First-principles data

V-Co-Pd compound V<sub>6</sub>CoPd [Pm-3] by DFT-HSE06 → average DOS within approximately ±0.2 eV of the Fermi level 0.781 states/eV per atom
Hf-Fe-Pd compound HfFePd<sub>6</sub> [P4/mmm], -2.4% biaxial strain parallel to (001) by DFT-HSE06 → average DOS within approximately ±0.2 eV of the Fermi level 0.202 states/eV per atom, spin polarisation near the Fermi level -1.09 %, maximum local spin moment 3.896 μB